MnCu2Al Heusler alloy (Fm-3m) / HSE (remark: doubtful: it includes the strain energy of another functional's geometry) / enthalpy of formation: -0.2 eV per atom